Computed values

When the gas-phase oxidative addition Ru(chd)(CO)2 + SiH4 → RuH(SiH3)(chd)(CO)2 (chd: 1,3-cyclohexadiene) is calculated with ωB97X-D3(BJ) (remark: the bond is only partly broken in the product), the Hirshfeld charge at the Ru center of the product is 0.26 e. When B on Si's site next to C on Si's site in alpha-quartz SiO2 (P3221) (in its lowest form at each charge) is calculated with DD-r2SCAN (remark: the pair may not be bound; not checked against measurements), the lowest principal value of the force dipole tensor at defect charge q = -1, Fermi level at the top of the valence band (positive when it dilates the crystal) is -13.2 eV, the P_2 (principal elastic dipole components ordered P_1 ≤ P_2 ≤ P_3, positive = expansive), q = -1, E_F = E_VBM is -12.5 eV and the maximum eigenvalue of the elastic dipole tensor P_ij for q = -1 and E_F = E_VBM (positive = expansive) is -6.6 eV. When Sb(OH)₃(aq) + H₂O = Sb(OH)₄⁻ + H⁺ is calculated with LC-ωPBE-D3(BJ)/SMD//B3LYP-D4 with no outer waters and a literature proton hydration energy (remark: the same calculation in ωB97M-V/SMD missed its lab check; the method's mean absolute error on like measurements is 4.1 log units), the negative base-10 logarithm of the acid dissociation constant at 25 °C is 18.4. When the Ne–Xe pair (neutral atoms, isolated) (pair energy minus the sum of the isolated-atom energies, lowest state found) is calculated with scalar-relativistic r2SCAN (remark: this method missed its lab check on noble gases' repulsion below 80 eV), the interaction potential at an internuclear distance of 0.2 Å is 9625.6 eV, the interaction potential at an internuclear distance of 0.25 Å is 5933.8 eV, the interaction potential at an internuclear distance of 0.3 Å is 3939.9 eV, the interaction potential at an internuclear distance of 0.35 Å is 2752.0 eV, the interaction potential at an internuclear distance of 0.4 Å is 1963.2 eV and the interaction potential at an internuclear distance of 0.45 Å is 1420.8 eV. We ran CCSD(T)//PBE0-D3(BJ) on the gas-phase reaction InMe2(OH) → InMe(OH) + Me (remark: not checked against measurements) and found that its bond dissociation energy at 298 K (as an enthalpy) is 258.4 kJ/mol. We ran r2SCAN+rVV10 on the etch step *NbOF + *F → NbOF2(g) (the Nb is an adatom, and takes F from the terrace) on Nb(110) whose terrace holds 0.8 F atoms per nm² (periodic surface cell, 1.23 nm² in area) (remark: the open-shell product is less sure) and found that its zero-point correction to the reaction energy to the separated products is -0.04 eV. When one W atom on free-standing monolayer h-BN with a four-atom hole (one B and its three neighbours) (where it lands, in a periodic sheet of 68 atoms) is calculated with HSE06+rVV10 on r2SCAN+rVV10 geometries, the E_HOMO vs. vacuum level on the side with the atom is -4.47 eV and the lowest unoccupied eigenvalue aligned to the electrostatic vacuum potential on the atom's side is -2.66 eV. When CH₃NCH₂(ads) → CH₃N(ads) + CH₂(ads) on mixed-terminated (Ni/Si) NiSi(111) is calculated with harmonic transition-state theory on RPBE//rev-vdW-DF2, the log10 of the forward rate constant in s⁻¹ at 200 °C is 2.6, the log10 of the forward rate constant in s⁻¹ at 300 °C is 4.6, the log10 of the forward rate constant in s⁻¹ at 400 °C is 6.1, the log10 of the reverse reaction rate per site in s⁻¹ at unit coverages and 300 °C is 1.4 and the log10 of the probability of reaction per surface impingement from the gas at 300 °C is -1.4.